First-principles data

CdCl2 [P-3m1] was studied in r2SCAN+rVV10, where its shear modulus G equals 11 GPa and its elastic modulus (E) equals 29 GPa.
The (1 3 1) face of TaNiB (tantalum nickel boride) [No. 63] (without spin polarization) was studied in r2SCAN, where its work function Φ equals 4.08 eV.
Pb2Sc4N3 [P-3m1] was studied in r2SCAN, where its net spin moment equals 0.00 μ_B/atom.
Within r2SCAN, the (10-10) face of Ba2IrPd intermetallic [No. 164] is found to have a surface energy σ of 0.53 J/m^2.